DFT results

Calculations on monoclinic As₂Te₃ ((001) in-plane biaxial strain of -2%) with DD-r2SCANH yield a calculated minimum direct band gap of 0.727 eV. When unstrained As2Te3 (monoclinic, C2/m) is measured, the band gap is 1.0 eV (0 K). With HSE06, we obtain for Pd₂VZn (space group P4/mmm, #123) a K0 of 180 GPa.